Computed values

r2SCAN with HSE06 band edges run on monoclinic Ag2Al2SeS3 in C2, vacancy on the sulfur sublattice, 4c site (0.25, 0.27, 0.7), most favorable growth conditions for this defect finished: formation energy for EF in the middle of the band gap = 1.96 eV